Computed values

With r²SCAN+U shifted to the HSE06 gap, we obtain for Li3MnAsO6 (No. 5) a threshold energy for direct absorption of 1 per micrometer of 4.45 eV, a calculated absorption onset relative to the band gap of 0.07 eV, a threshold energy for direct absorption of 10 per micrometer of 4.50 eV, a direct optical absorption coefficient α at λ = 589 nm of 0.00 per μm and an ideal PCE at 0.5 μm absorber thickness (direct transitions only) of 0.0 %.

With r²SCAN+rVV10 shifted to the HSE06 gap, we obtain for Cs2MgBr4 (No. 139) a threshold energy for direct absorption of 1 per micrometer of 5.25 eV, a calculated absorption onset relative to the band gap of 0.25 eV, a threshold energy for direct absorption of 10 per micrometer of 6.29 eV, a direct optical absorption coefficient α at λ = 589 nm of 0.00 per μm and an ideal PCE at 0.5 μm absorber thickness (direct transitions only) of 0.0 %.

Calculations on alpha-AlF3 (No. 167) with r²SCAN shifted to the HSE06 gap yield a threshold energy for direct absorption of 1 per micrometer of 10.99 eV, a calculated absorption onset relative to the band gap of 0.48 eV, a threshold energy for direct absorption of 10 per micrometer of 11.36 eV, a direct optical absorption coefficient α at λ = 589 nm of 0.00 per μm and an ideal PCE at 0.5 μm absorber thickness (direct transitions only) of 0.0 %.

With r²SCAN+rVV10 shifted to the HSE06 gap, we obtain for Ag2CdP2S6 (No. 15) a threshold energy for direct absorption of 1 per micrometer of 3.46 eV, a calculated absorption onset relative to the band gap of 0.54 eV, a threshold energy for direct absorption of 10 per micrometer of 3.90 eV, a direct optical absorption coefficient α at λ = 589 nm of 0.00 per μm and an ideal PCE at 0.5 μm absorber thickness (direct transitions only) of 2.1 %.

With r²SCAN+rVV10 shifted to the HSE06 gap, we obtain for C26H28N6 (No. 2) a threshold energy for direct absorption of 1 per micrometer of 4.58 eV, a calculated absorption onset relative to the band gap of 0.09 eV, a threshold energy for direct absorption of 10 per micrometer of 5.42 eV, a direct optical absorption coefficient α at λ = 589 nm of 0.00 per μm and an ideal PCE at 0.5 μm absorber thickness (direct transitions only) of 0.0 %.

Calculations on SrGa2Ge2O8 (No. 14) with r²SCAN shifted to the HSE06 gap yield a threshold energy for direct absorption of 1 per micrometer of 5.50 eV, a calculated absorption onset relative to the band gap of 0.35 eV, a threshold energy for direct absorption of 10 per micrometer of 6.05 eV, a direct optical absorption coefficient α at λ = 589 nm of 0.00 per μm and an ideal PCE at 0.5 μm absorber thickness (direct transitions only) of 0.0 %.

With r²SCAN shifted to the HSE06 gap, we obtain for Mg2ZnMoO6 (No. 146) a threshold energy for direct absorption of 1 per micrometer of 3.78 eV, a calculated absorption onset relative to the band gap of 0.03 eV, a threshold energy for direct absorption of 10 per micrometer of 4.18 eV, a direct optical absorption coefficient α at λ = 589 nm of 0.00 per μm and an ideal PCE at 0.5 μm absorber thickness (direct transitions only) of 0.3 %.

Calculations on Ra2RuF8 (No. 12) with r²SCAN shifted to the HSE06 gap yield a threshold energy for direct absorption of 1 per micrometer of 4.16 eV, a calculated absorption onset relative to the band gap of 1.34 eV, a threshold energy for direct absorption of 10 per micrometer of 6.51 eV, a direct optical absorption coefficient α at λ = 589 nm of 0.00 per μm and an ideal PCE at 0.5 μm absorber thickness (direct transitions only) of 0.2 %.

With r²SCAN shifted to the HSE06 gap, we obtain for Nd2TeO6 (No. 19) (remark: 4f levels left out) a threshold energy for direct absorption of 1 per micrometer of 5.42 eV, a calculated absorption onset relative to the band gap of 0.38 eV, a threshold energy for direct absorption of 10 per micrometer of 6.03 eV, a direct optical absorption coefficient α at λ = 589 nm of 0.00 per μm and an ideal PCE at 0.5 μm absorber thickness (direct transitions only) of 0.0 %.

Calculations on NaBi(SeO4)2 (No. 12) with r²SCAN shifted to the HSE06 gap + spin-orbit coupling yield a threshold energy for direct absorption of 1 per micrometer of 4.44 eV, a calculated absorption onset relative to the band gap of 0.30 eV, a threshold energy for direct absorption of 10 per micrometer of 4.53 eV, a direct optical absorption coefficient α at λ = 589 nm of 0.00 per μm and an ideal PCE at 0.5 μm absorber thickness (direct transitions only) of 0.0 %.

With r²SCAN shifted to the HSE06 gap, we obtain for KSnF5 (C2/c) a threshold energy for direct absorption of 1 per micrometer of 7.70 eV, a calculated absorption onset relative to the band gap of 0.49 eV, a threshold energy for direct absorption of 10 per micrometer of 8.17 eV, a direct optical absorption coefficient α at λ = 589 nm of 0.00 per μm and an ideal PCE at 0.5 μm absorber thickness (direct transitions only) of 0.0 %.

Calculations on Ba2(BO3)Br (No. 164) with r²SCAN shifted to the HSE06 gap yield a threshold energy for direct absorption of 1 per micrometer of 5.83 eV, a calculated absorption onset relative to the band gap of 0.94 eV, a threshold energy for direct absorption of 10 per micrometer of 6.81 eV, a direct optical absorption coefficient α at λ = 589 nm of 0.00 per μm and an ideal PCE at 0.5 μm absorber thickness (direct transitions only) of 0.0 %.

With r²SCAN+rVV10 shifted to the HSE06 gap, we obtain for C4H12FeN10S4 (No. 2) a threshold energy for direct absorption of 1 per micrometer of 4.44 eV, a calculated absorption onset relative to the band gap of 0.55 eV, a threshold energy for direct absorption of 10 per micrometer of 5.00 eV, a direct optical absorption coefficient α at λ = 589 nm of 0.00 per μm and an ideal PCE at 0.5 μm absorber thickness (direct transitions only) of 0.0 %.

Calculations on SrCa2WO6 (R-3) with r²SCAN shifted to the HSE06 gap yield a threshold energy for direct absorption of 1 per micrometer of 4.97 eV, a calculated absorption onset relative to the band gap of 0.22 eV, a threshold energy for direct absorption of 10 per micrometer of 5.05 eV, a direct optical absorption coefficient α at λ = 589 nm of 0.00 per μm and an ideal PCE at 0.5 μm absorber thickness (direct transitions only) of 0.0 %.

With r²SCAN shifted to the HSE06 gap, we obtain for gamma-Sb2O3 a threshold energy for direct absorption of 1 per micrometer of 3.89 eV, a calculated absorption onset relative to the band gap of 0.34 eV, a threshold energy for direct absorption of 10 per micrometer of 4.16 eV, a direct optical absorption coefficient α at λ = 589 nm of 0.00 per μm and an ideal PCE at 0.5 μm absorber thickness (direct transitions only) of 0.2 %.

Calculations on Ba3EuBr8 (No. 139) with r²SCAN+rVV10 shifted to the HSE06 gap yield a threshold energy for direct absorption of 1 per micrometer of 4.37 eV, a calculated absorption onset relative to the band gap of 0.61 eV, a threshold energy for direct absorption of 10 per micrometer of 7.83 eV, a direct optical absorption coefficient α at λ = 589 nm of 0.00 per μm and an ideal PCE at 0.5 μm absorber thickness (direct transitions only) of 0.0 %.

With r²SCAN shifted to the HSE06 gap, we obtain for Ra2MgF6 (No. 139) a threshold energy for direct absorption of 1 per micrometer of 8.58 eV, a calculated absorption onset relative to the band gap of 0.06 eV, a threshold energy for direct absorption of 10 per micrometer of 9.74 eV, a direct optical absorption coefficient α at λ = 589 nm of 0.00 per μm and an ideal PCE at 0.5 μm absorber thickness (direct transitions only) of 0.0 %.

With r²SCAN shifted to the HSE06 gap + spin-orbit coupling, we obtain for AgPb(BF4)F2 (No. 1) a threshold energy for direct absorption of 1 per micrometer of 4.76 eV, a calculated absorption onset relative to the band gap of 0.08 eV, a threshold energy for direct absorption of 10 per micrometer of 5.78 eV, a direct optical absorption coefficient α at λ = 589 nm of 0.00 per μm and an ideal PCE at 0.5 μm absorber thickness (direct transitions only) of 0.0 %.

Calculations on Na2TlYCl6 (No. 148) with r²SCAN+rVV10 shifted to the HSE06 gap yield a threshold energy for direct absorption of 1 per micrometer of 5.54 eV, a calculated absorption onset relative to the band gap of 0.10 eV, a threshold energy for direct absorption of 10 per micrometer of 5.61 eV, a direct optical absorption coefficient α at λ = 589 nm of 0.00 per μm and an ideal PCE at 0.5 μm absorber thickness (direct transitions only) of 0.0 %.

With r²SCAN shifted to the HSE06 gap, we obtain for Sm2UO6 (No. 71) (remark: 4f levels left out) a threshold energy for direct absorption of 1 per micrometer of 3.72 eV, a calculated absorption onset relative to the band gap of 0.60 eV, a threshold energy for direct absorption of 10 per micrometer of 3.96 eV, a direct optical absorption coefficient α at λ = 589 nm of 0.00 per μm and an ideal PCE at 0.5 μm absorber thickness (direct transitions only) of 0.9 %.

With r²SCAN shifted to the HSE06 gap, we obtain for Y2MoO3(SeO3)3 (P-1) a threshold energy for direct absorption of 1 per micrometer of 4.25 eV, a calculated absorption onset relative to the band gap of 0.06 eV, a threshold energy for direct absorption of 10 per micrometer of 4.42 eV, a direct optical absorption coefficient α at λ = 589 nm of 0.00 per μm and an ideal PCE at 0.5 μm absorber thickness (direct transitions only) of 0.0 %.

With r²SCAN+U shifted to the HSE06 gap, we obtain for BaCoP2O7 (No. 2) a threshold energy for direct absorption of 1 per micrometer of 5.30 eV, a calculated absorption onset relative to the band gap of 0.33 eV, a threshold energy for direct absorption of 10 per micrometer of 6.49 eV, a direct optical absorption coefficient α at λ = 589 nm of 0.00 per μm and an ideal PCE at 0.5 μm absorber thickness (direct transitions only) of 0.0 %.

With r²SCAN+U shifted to the HSE06 gap, we obtain for Mn(HF2)2 (No. 70) a threshold energy for direct absorption of 1 per micrometer of 7.79 eV, a calculated absorption onset relative to the band gap of 1.25 eV, a threshold energy for direct absorption of 10 per micrometer of 8.16 eV, a direct optical absorption coefficient α at λ = 589 nm of 0.00 per μm and an ideal PCE at 0.5 μm absorber thickness (direct transitions only) of 0.0 %.

With r²SCAN shifted to the HSE06 gap, we obtain for KAu(SO4)2 (No. 15) a threshold energy for direct absorption of 1 per micrometer of 3.28 eV, a calculated absorption onset relative to the band gap of 0.12 eV, a threshold energy for direct absorption of 10 per micrometer of 3.90 eV, a direct optical absorption coefficient α at λ = 589 nm of 0.00 per μm and an ideal PCE at 0.5 μm absorber thickness (direct transitions only) of 1.7 %.

With r²SCAN+rVV10 shifted to the HSE06 gap, we obtain for RbTcO2F4 (P-421m) a threshold energy for direct absorption of 1 per micrometer of 4.25 eV, a calculated absorption onset relative to the band gap of 0.02 eV, a threshold energy for direct absorption of 10 per micrometer of 5.24 eV, a direct optical absorption coefficient α at λ = 589 nm of 0.00 per μm and an ideal PCE at 0.5 μm absorber thickness (direct transitions only) of 0.0 %.

Calculations on SbH4PO4F6 (C2/c) with r²SCAN+rVV10 shifted to the HSE06 gap yield a threshold energy for direct absorption of 1 per micrometer of 7.38 eV, a calculated absorption onset relative to the band gap of 0.80 eV, a threshold energy for direct absorption of 10 per micrometer of 8.27 eV, a direct optical absorption coefficient α at λ = 589 nm of 0.00 per μm and an ideal PCE at 0.5 μm absorber thickness (direct transitions only) of 0.0 %.

With r²SCAN shifted to the HSE06 gap, we obtain for RbSmMo2O8 (Pbcn) (remark: 4f levels left out) a threshold energy for direct absorption of 1 per micrometer of 5.37 eV, a calculated absorption onset relative to the band gap of 0.26 eV, a threshold energy for direct absorption of 10 per micrometer of 5.54 eV, a direct optical absorption coefficient α at λ = 589 nm of 0.00 per μm and an ideal PCE at 0.5 μm absorber thickness (direct transitions only) of 0.0 %.

Calculations on Ca2VN3 (No. 15) with r²SCAN shifted to the HSE06 gap yield a threshold energy for direct absorption of 1 per micrometer of 2.83 eV, a calculated absorption onset relative to the band gap of 0.08 eV, a threshold energy for direct absorption of 10 per micrometer of 2.97 eV, a direct optical absorption coefficient α at λ = 589 nm of 0.00 per μm and an ideal PCE at 0.5 μm absorber thickness (direct transitions only) of 6.4 %.

Calculations on ordered Rb0.5Na0.5I (No. 166) with r²SCAN shifted to the HSE06 gap + spin-orbit coupling yield a threshold energy for direct absorption of 1 per micrometer of 4.44 eV, a calculated absorption onset relative to the band gap of 0.02 eV, a threshold energy for direct absorption of 10 per micrometer of 5.61 eV, a direct optical absorption coefficient α at λ = 589 nm of 0.00 per μm and an ideal PCE at 0.5 μm absorber thickness (direct transitions only) of 0.0 %.

Calculations on C6H2N14O4 (No. 14) with r²SCAN+rVV10 shifted to the HSE06 gap yield a threshold energy for direct absorption of 1 per micrometer of 3.50 eV, a calculated absorption onset relative to the band gap of 0.13 eV, a threshold energy for direct absorption of 10 per micrometer of 3.57 eV, a direct optical absorption coefficient α at λ = 589 nm of 0.00 per μm and an ideal PCE at 0.5 μm absorber thickness (direct transitions only) of 1.2 %.

With r²SCAN shifted to the HSE06 gap + spin-orbit coupling, we obtain for Na2LiBiBr6 (No. 146) a threshold energy for direct absorption of 1 per micrometer of 3.32 eV, a calculated absorption onset relative to the band gap of 0.04 eV, a threshold energy for direct absorption of 10 per micrometer of 3.32 eV, a direct optical absorption coefficient α at λ = 589 nm of 0.00 per μm and an ideal PCE at 0.5 μm absorber thickness (direct transitions only) of 2.1 %.

With r²SCAN shifted to the HSE06 gap, we obtain for Lu2Cu2O5 (Pna21) a threshold energy for direct absorption of 1 per micrometer of 3.66 eV, a calculated absorption onset relative to the band gap of 0.03 eV, a threshold energy for direct absorption of 10 per micrometer of 4.27 eV, a direct optical absorption coefficient α at λ = 589 nm of 0.00 per μm and an ideal PCE at 0.5 μm absorber thickness (direct transitions only) of 0.6 %.